* gaseous VCl3(NiPr2), name: trichloro(diisopropylamido)vanadium: binary-encounter-Bethe (BEB) theory on Hartree-Fock orbitals with an ωB97M-V threshold (remark: not checked against measurements; its ionization threshold is unsure) total electron-impact ionization cross section at 10 eV 0.235 Å², total electron-impact ionization cross section at 12 eV 0.685 Å², total electron-impact ionization cross section at 15 eV 3.12 Å², total electron-impact ionization cross section at 20 eV 9.21 Å², total electron-impact ionization cross section at 30 eV 18.4 Å², total electron-impact ionization cross section at 50 eV 26.5 Å²
* BN in F-43m, #216, Mg–O defect pair (MgB–ON), in its lowest form at each charge: HSE06 (remark: not checked against measurements) change in formation energy at a hydrostatic volume change of -1.5% (charge 0) 360 meV, change in formation energy at a hydrostatic volume change of +1.5% (charge 0) -353 meV, change in formation energy at -2% biaxial strain in the (001) plane in the most favourable orientation (charge 0) 724 meV, change in formation energy at +2% biaxial strain in the (001) plane in the most favourable orientation (charge 0) -756 meV, change in formation energy at -1% strain under uniaxial stress along [110] in the most favourable orientation (charge 0) 179 meV, change in formation energy at +1% strain under uniaxial stress along [110] in the most favourable orientation (charge 0) -195 meV
* Tl-doped In2O3 (Ia-3, 4.8×10²⁰ cm⁻³, 1.56% of In sites substituted), periodic array of neutral dopants, site beside 6 O, at the undoped r2SCAN lattice, site symmetry 2, no spin-orbit coupling: TASK on r²SCAN geometries (remark: not checked against measurements; another form is close in energy, and other methods may prefer it) dopant scattering potential for electrons (rms matrix element times cell volume, between states 0.54 Å⁻¹ apart and 0.99 eV from the band edge) 190 eV Å³
* LiF in Fm-3m, #225, decohesion between adjacent (111) planes, cut between atomic planes 1.15 Å apart, with Li outermost on one side and F on the other: r²SCAN+rVV10 on r²SCAN geometries (remark: not checked against measurements; a lower structure may be missing; may depend on the slab's thickness) relaxed work of separation (both faces together, in the 1×1 cell) 9.68 J/m²
* hydrogen-passivated (2×1) reconstruction of the germanium (001) surface, outside the reaction site, reaction SiH2CH3* + H* → SiH2* + CH4(g) (elimination from an adsorbed fragment; the group's CH3 leaves with the other site's H) at the two atoms of one dimer (Ge-SiH2CH3 and Ge-H), 2.56 nm² cell: transition-state theory on rev-vdW-DF2//r²SCAN+rVV10 (remark: not checked against measurements) log10 of the rate constant of crossing the barrier in s⁻¹ (from the start of the path, 300 °C) -7.0, log10 of the rate constant of crossing the barrier in s⁻¹ (from the start of the path, 400 °C) -4.1, log10 of the rate constant of crossing the barrier in s⁻¹ (from the start of the path, 500 °C) -1.9
* a single Mn adatom at a close-packed step of Au(100): RPBE (remark: the same calculation in r2SCAN+rVV10 missed its lab check on barriers) hopping barrier on the upper terrace 0.731 eV, hopping barrier along the step's foot 0.460 eV, barrier for descending the step by a hop, from its upper edge 0.854 eV, Ehrlich-Schwoebel barrier by a hop (descent saddle less terrace saddle) 0.159 eV, barrier for descending the step by exchange, from its upper edge 0.112 eV, Ehrlich-Schwoebel barrier by exchange (descent saddle less terrace saddle) -0.582 eV
* chlorine-passivated Si(111) surface with one Cl per outermost Si atom, C atom (in C4H10AlO; bonded to 3 H and Al) of reacted AlMe2(OiPr) (split into C4H10AlClO (with Cl from the slab, with no bond to the surface) and CH3 (on Si)), coverage 0.87 per nm²: HSE06 ΔSCF on r²SCAN+rVV10 geometries (remark: not checked against measurements; other products may be lower) core-level C 1s binding-energy shift (relative to C bonded to 3 H and Al in gaseous AlMe2(OiPr)) -0.65 eV
* water-induced Ge–Ge bond scission in the GeH2(GeH3)-GeH3 cluster model of germanium in aqueous solution, no further explicit waters, etchant at 1 mol/L, direct path with no adduct: DLPNO-CCSD(T)/CBS//B3LYP-D4 plus ωB97M-V/SMD solvation (remark: this method missed its lab check; the change with temperature is unreliable; ωB97M-V's barriers for Ge and SiGe are far above those from measured etch rates) log10 of the Eyring rate per bond in s⁻¹ (80 °C, in pure water) -19.1, log10 of the Eyring rate per bond in s⁻¹ (160 °C, in pure water) -13.9
* pristine anatase TiO2(101), N atom (bonded to 3 F, and to Ti of the surface) of intact adsorbed NF3, coverage 0.86 per nm²: r²SCAN ΔSCF on r²SCAN+rVV10 geometries (remark: not checked against measurements; at best metastable, as a reacted form is lower) initial-state part of the N 1s shift (relative to N bonded to 3 F in gaseous NF3) 0.99 eV
* bare Rh(111) surface, surface Rh atom (bonded to H and 9 Rh, and to C of the adsorbate; 0.1 Å above the adsorbate-free surface's top heavy atom) beside the adsorbed product of the step AlMe3 → AlMe2* + Me*, coverage 1.01 per nm²: r²SCAN ΔSCF on r²SCAN+rVV10 geometries (remark: its lab check passed, but had no case like this; the product may have lower forms) core-level Rh 3d5/2 binding energy (from the Fermi level, calibrated to one measured line) 307.06 eV, core-level Rh 3d5/2 binding-energy shift (relative to the substrate's own line) -0.16 eV, initial-state part of the Rh 3d5/2 shift (relative to the substrate's own line) -0.25 eV, final-state (screening) part of the Rh 3d5/2 shift (relative to the substrate's own line) 0.09 eV
* near-interface C dangling bond with three Si back-bonds at SiO2 on both polar faces of 4H-SiC, in model 3, 0.8 Å into the 4H-SiC from interface 2, the C face, (000-1), of 4H-SiC against SiO2, total charge 0, reaction: C-H → bare C + H on a nearby anion: r²SCAN + harmonic transition-state theory (remark: one path at one site in one model; only H's modes are counted, with one too many at the saddle; no tunnelling; the same calculation in HSE06 missed its lab check) kinetic isotope effect on the forward rate, hydrogen over deuterium (at 125 °C) 0.9, kinetic isotope effect on the forward rate, hydrogen over deuterium (at 400 °C) 0.9
* wurtzite GaN, Sc–vacancy defect pair (ScGa–VGa), in its lowest form at each charge: HSE06 (remark: not checked against measurements) change in formation energy at a hydrostatic volume change of -1.5% (charge -1, Fermi level at the valence band top) 149 meV, change in formation energy at a hydrostatic volume change of +1.5% (charge -1, Fermi level at the valence band top) -165 meV, change in formation energy at -2% biaxial strain in the (001) plane (charge -1, Fermi level at the valence band top) 283 meV, change in formation energy at +2% biaxial strain in the (001) plane (charge -1, Fermi level at the valence band top) -608 meV, change in formation energy at -1% strain under uniaxial stress along [100] in the most favourable orientation (charge -1, Fermi level at the valence band top) 18 meV, change in formation energy at +1% strain under uniaxial stress along [100] in the most favourable orientation (charge -1, Fermi level at the valence band top) -112 meV
* amorphous Ga-Zn oxide (Ga:Zn = 2:1), O atom (bonded to 2 Ga and 1 Zn; 3.36 Å from the defect) (the higher in coupling of 2 such) at an O vacancy with two H 3.4 and 5.8 Å away (charge +2; as one H on metal and a hydroxyl; the missing O was bonded to 2 Ga and 1 Zn; the metals nearest to the vacant site are Ga at 1.7 Å, Ga at 2.0 Å, Zn at 2.2 Å, Ga at 3.3 Å and Zn at 3.4 Å): LAK on r²SCAN geometries (remark: such values missed their lab check; a learned potential made the glass; includes a lasting rearrangement of the glass) quadrupole coupling C_Q of ¹⁷O 5.70 MHz
* single Au adatom on monolayer WS2: r²SCAN+rVV10 distance to the nearest S atom (at its lowest site) 2.32 Å, height above the clean surface's outermost atom (at its lowest site) 2.29 Å, Bader charge (at its lowest site) -0.08 e, magnitude of its Hirshfeld spin moment (at its lowest site) 0.68 μB
* HfAl2O5 glass, reaction Hf-O + NH3 → Hf-NH2 + H-O of one molecule with one Hf-O bond, at one 3.89 Å bond picked for a low transition state, with the attacked Hf bonded to 6 O, and the leaving O to 1 Al and 2 Hf at angles of 64°, 67° and 134° to the bond: r²SCAN+rVV10 (remark: a learned potential made the glass; other bonds change too; the attacked bond doesn't fully break; a higher saddle may lie on the way; counted from a lower form of the glass) zero-point correction to the transition-state energy (relative to the free gas and the empty glass) 0.01 eV
* monoclinic HfO2, W–vacancy defect pair (WHf–VO), on the O site with 4 Hf neighbours at a mean 2.20 Å, net spin 2 μB at charge +2 and 1 μB at charge +1, in a metastable form at charge +2: HSE06 (remark: the host also self-traps holes; such values missed their lab check) emission width at 0 K (hole capture at charge +1) 0.48 eV